Calculated properties

4H-silicon carbide (P6_3mc), Ti-O pair (Ti_Si–O_C), 4H polytype, charge +1, spin 1/2, on the hexagonal site of C and the quasi-cubic site of Si, about Cs symmetry, nucleus: Si with 4 C at 1.85 to 1.91 Å, 3.23 Å from the atom with the most spin, mean of 2 alike | r2SCAN on HSE06 geometries (remark: the isotropic part lacks core polarization) | Fermi-contact hyperfine coupling a for silicon-29: -14.8 MHz | anisotropic part b of the silicon-29 hyperfine interaction (where A∥ = a + 2b): -0.80 MHz
silicon, Te-Se pair (Te_Si–Se_Si), charge +1, spin 1/2, about C3v symmetry, nucleus: Si with 4 Si at 2.35 to 2.36 Å, 3.68 Å from the atom with the most spin, mean of 6 alike | DD-PBE0 on HSE06 geometries (remark: probably depends on the cell's size; sensitive to the k-mesh; the isotropic part lacks core polarization) | Fermi-contact hyperfine coupling a for silicon-29: -13.7 MHz | anisotropic part b of the silicon-29 hyperfine interaction (where A∥ = a + 2b): -0.61 MHz
α-quartz silica (P3_221), Cd incorporated on the Si sublattice, charge +2, spin 2, about C2 symmetry, nucleus: Si with 4 O at 1.58 to 1.68 Å, 1.68 Å from the atom with the most spin, mean of 4 alike | PBEsol on HSE06 geometries (remark: a lower, rearranged state exists; the ground state is unsure; the isotropic part lacks core polarization) | Fermi-contact hyperfine coupling a for silicon-29: 7.65 MHz | anisotropic part b of the silicon-29 hyperfine interaction (where A∥ = a + 2b): -0.16 MHz
beta-silicon nitride (P6_3/m), Ti-Si pair (Ti_Si–Si_N), charge +3, spin 1, on the N site with 3 Si at a mean 1.74 Å, about Cs symmetry, nucleus: Si with 4 N at 1.72 to 1.78 Å, 3.99 Å from the atom with the most spin, mean of 2 alike | r2SCAN on HSE06 geometries (remark: the isotropic part lacks core polarization) | Fermi-contact hyperfine coupling a for silicon-29: -5.82 MHz | anisotropic part b of the silicon-29 hyperfine interaction (where A∥ = a + 2b): -0.50 MHz
HfSiO4 (I41/amd), Y on Hf's site, charge 0, spin 1/2, about C1 symmetry, nucleus: Si with 4 O at 1.60 to 1.66 Å, 1.66 Å from the atom with the most spin | PBEsol on HSE06 geometries (remark: the defect's images may have set the spin's place; the isotropic part lacks core polarization) | Fermi-contact hyperfine coupling a for silicon-29: 17.0 MHz | anisotropic part b of the silicon-29 hyperfine interaction (where A∥ = a + 2b): -0.59 MHz
zinc blende SiGe (F-43m), Pd incorporated on the Si sublattice, an ordered alloy, charge -1, spin 1/2, about C1 symmetry, nucleus: Si with 4 Ge at 2.40 to 2.41 Å, 3.99 Å from the atom with the most spin, mean of 2 alike | PBEsol on HSE06 geometries (remark: not the lowest state that a search found; the ground state is unsure; sensitive to the k-mesh; rough, as it's sensitive to the k-mesh; the isotropic part lacks core polarization) | Fermi-contact hyperfine coupling a for silicon-29: -9.28 MHz | anisotropic part b of the silicon-29 hyperfine interaction (where A∥ = a + 2b): -1.48 MHz